* WSTe [R3m]: PBE+D3(BJ) cell volume per atom 20.6 Å3/atom
* ordered Ba0.5Ca0.5NbO3 [P4/mmm]: r2SCAN cell volume per atom 13.3 Å3/atom